Computed values

- amorphous InGaZnO₄ (a-InGaZnO₄), O atom (bonded to 2 In and 2 Ga; 2.54 Å from the defect) at an O vacancy (charge +2; the missing O was bonded to 1 In, 1 Ga and 1 Zn; nearest metals Ga at 2.3 Å, In at 2.5 Å, Zn at 2.7 Å, Ga at 2.7 Å and Ga at 3.2 Å): r²SCAN (remark: such values missed their lab check; a learned potential made the glass) NQCC C_Q for ¹⁷O 4.34 MHz, asymmetry parameter of the nuclear quadrupole interaction 0.71